When tetragonal ordered Hf$_{0.75}$Zr$_{0.25}$O$_{2}$ [I-42m] (ε$_{biax}$ = -1% in the (001) plane) is calculated with r2SCAN meta-GGA, the lowest optical phonon frequency at Γ (imaginary shown as negative) is 61.02 cm-1, the one-third of the trace of the high-frequency dielectric tensor is 4.809, the directionally averaged long-wavelength refractive index is 2.193 and the refractive index difference n$_{e}$ − n$_{o}$ is -0.094. When monoclinic Ti$_{2}$ZrMoSe$_{8}$ [C2/m] (ε$_{biax}$ = -1.5% in the (100) plane) is calculated with rVV10, the DOS within ~0.4 eV of E$_{F}$ is 0.486 states/eV per atom, the near-E$_{F}$ spin polarization is 11.88 %, the highest spin moment of any atom is 0.916 Bohr magnetons, the energy relative to the unstrained structure is 3.334 meV per atom and the mean in-plane stress σ$_{∥}$ (positive = tensile) is -1.576 GPa. We ran HSE06 hybrid DFT on tetragonal Co$_{2}$NiPd [P4/nmm] and found that its calculated energy gap is 0.00 eV. When tetragonal titanium(III) oxyfluoride [P4$_{1}$2$_{1}$2] (using the VOF cell parameters) is calculated with HSE06 hybrid DFT, the highest spin moment of any atom is 0.726 Bohr magnetons. When tetragonal Ti$_{8}$AgPdZn$_{2}$ [I4/mmm] (ε_[001] = +1%, uniaxial) is calculated with HSE06 hybrid DFT, the DOS within ~0.4 eV of E$_{F}$ is 0.435 states/eV per atom. When Zr2PdAuGa2 [P3m1] (P3m1 order with 50% unlike pairs) is calculated with DFT (PBEsol), the ρ is 10.04 g/cm3 and the average distance from each atom to its closest neighbor is 2.690 angstrom. We ran N12 on trigonal NbZr$_{2}$SiC$_{4}$ [P3m1] (using the NbTi$_{2}$SiC$_{4}$ cell parameters) and found that its DOS within ~0.2 eV of E$_{F}$ is 0.311 states/eV per atom. We ran PET-MAD-S 1.6 (machine-learned potential) on tetragonal LaAgSbF [P4/nmm] (ε_[001] = -1%, uniaxial) and found that its volume per atom is 21.4 Å3/atom. When Mg2NiAg [Fm-3m] is calculated with r²SCAN-L, the DOS within ~0.2 eV of E$_{F}$ is 0.439 states/eV per atom and the mean carrier speed at the Fermi energy is 7.770 10⁵ m/s. When orthorhombic CuCd$_{2}$ScTe$_{4}$ [Aem2] is calculated with PET-OMAD-S (machine-learned potential), the E$_{form}$ is -0.46 eV/atom. When rhombohedral TaB$_{3}$ [R-3m] is calculated with PET-OMat-S (machine-learned potential), the B$_{0}$ is 267 GPa. When trigonal Sn$_{2}$PtSe$_{6}$ [P-3m1] is calculated with BEEF-vdW (remark: doubtful: the gap is so narrow that the bands may be inverted), the hole effective mass (harmonic mean over directions) is 1.290 mₑ. When monoclinic RbKCu$_{4}$Cl$_{4}$I$_{2}$ [Pm] (under biaxial strain of +4.5% in the (100) plane, other dimensions fixed) is calculated with r²SCAN0, the calculated energy gap is 4.30 eV. We ran PET-OMat-S (machine-learned potential) on rhombohedral Sc$_{2}$MnMoO$_{6}$ [R3] and found that its B$_{0}$ is 159 GPa. When VAg5 [P2/m] is calculated with SevenNet-0 (machine-learned potential), the volume per atom is 17.4 Å3/atom. We ran DFT (PBEsol) on Tl2TeCl4I2 [I4/m] (remark: without LO-TO splitting) and found that its highest optical phonon frequency at Γ is 264 cm-1. We ran DFT (PBEsol) on monoclinic Pd$_{3}$Fe$_{2}$Co [Cm] and found that its volume per atom is 13.0 Å3/atom. We ran r2SCAN meta-GGA on orthorhombic Cu$_{2}$ZnGeSTe$_{3}$ [Aem2] and found that its E$_{form}$ is -0.27 eV/atom. When tetragonal LuZrBi [P4/nmm] is calculated with DFT (PBEsol), the DOS within ~0.2 eV of E$_{F}$ is 0.837 states/eV per atom, the G$_{Hill}$ is 30.87 GPa, the Hill Young's modulus E$_{H}$ is 82.42 GPa, the C11 is 97.38 GPa, the C12 is 74.01 GPa and the C13 is 65.46 GPa. We ran PET-MAD-S 1.6 (machine-learned potential) on Pb2SeTe [Pmn21] (remark: doubtful: it includes the strain energy of another functional's geometry) and found that its E$_{form}$ is -0.58 eV/atom. When α-tin selenide [Pnma] (ε_[001] = -0.75%, uniaxial) is calculated with rev-vdW-DF2, the hole effective mass (harmonic mean over directions) is 0.261 mₑ, the energy relative to the unstrained structure is 0.134 meV per atom and the stress along the uniaxial loading direction (positive for tension) is -0.188 GPa. When unstrained SnSe (orthorhombic, Pnma) is measured, the hole mass is 0.15 m_e (density-of-states). We ran DFT (PBEsol) on tetragonal Mg$_{2}$NaAlSe$_{4}$ [I-42m] and found that its lowest optical phonon frequency at Γ (imaginary shown as negative) is 62.58 cm-1, its one-third of the trace of the high-frequency dielectric tensor is 4.758, its directionally averaged long-wavelength refractive index is 2.181 and its refractive index difference n$_{e}$ − n$_{o}$ is 0.022. We ran r2SCAN meta-GGA on beta-NbPt$_{3}$ (under biaxial strain of -3.6% in the (010) plane, other dimensions fixed) and found that its DOS within ~0.4 eV of E$_{F}$ is 0.439 states/eV per atom, its energy relative to the unstrained structure is 91.25 meV per atom and its mean in-plane stress σ$_{∥}$ (positive = tensile) is -28.31 GPa. When TiIrCo4 [F-43m] (+2.4% uniaxial strain along [001], other dimensions held) is calculated with DFT (PBEsol), the average distance from each atom to its closest neighbor is 2.449 angstrom, the shortest Ti–neighbor distance in the first coordination shell is 2.722 angstrom and the distance from titanium to the furthest atom in its first coordination sphere is 2.860 angstrom. We ran MACE-MPA-0 (machine-learned potential) on orthorhombic VNb$_{2}$Cr$_{2}$N$_{5}$ [Imm2] (remark: without LO-TO splitting) and found that its highest optical phonon frequency at Γ is 507 cm-1. We ran SevenNet-l3i5+D3(BJ) (machine-learned potential) on triclinic BaNa$_{2}$GeSSe$_{3}$ [P1] and found that its B$_{0}$ is 26 GPa. When monoclinic Pb$_{2}$Sn$_{2}$MgCdSe$_{6}$ [C2] is calculated with r2SCAN meta-GGA, the E$_{form}$ is -0.68 eV/atom. When rhombohedral PbCdSTe [R3m] is calculated with DFT-LDA, the effective mass of electrons is 0.35 mₑ. When wurtzite Si$_{0.5}$Ge$_{0.5}$ [P6$_{3}$mc] is calculated with MACE-MPA-0 (machine-learned potential), the C44 is 41.86 GPa, the Poisson's ratio (Hill) is 0.250, the Vickers hardness (empirical model) is 7.012 GPa, the speed of sound (longitudinal, polycrystalline) is 6.032 km s⁻¹, the transverse elastic wave velocity in the polycrystal is 3.485 km s⁻¹ and the θ$_{D}$ from the mean sound velocity is 411.9 K. We ran SCAN on trigonal Cd$_{6}$S$_{2}$SeTe$_{3}$ [P3m1] (ε_[0001] = +2%, uniaxial) and found that its calculated energy gap is 0.31 eV. We ran rVV10 on LaCuGe [P-6m2] and found that its volume per atom is 22.6 Å3/atom. We ran rVV10 on monoclinic C$_{10}$H$_{10}$At$_{2}$N$_{2}$Pd [C2/m] (remark: doubtful) and found that its hole effective mass (harmonic mean over directions) is 1.233 mₑ.